Calculated properties

crystal  symmetry  theory  remark  energy of mixing ΔE_mix (reference states: Cs3Bi3Te2SSe3 and Rb3Bi3Te2SSe3, both in space group Cm) [meV atom⁻¹]
Cs2RbBi3Te2SSe3  P1, No. 1  HSE  doubtful: it includes the strain energy of another functional's geometry  2.082